Simulation summary

| Formula | Space group | Case | Functional | Mean initial-state Pd 3d5/2 core-level binding energy [eV] | Largest initial-state Pd 3d5/2 core-level shift between any two sites [eV] |
|---|---|---|---|---|---|
| Pd<sub>4</sub>Se | P-42<sub>1</sub>c, no. 114 | element: Pd | r²SCAN, initial state alone | 335.03 | 0.00 |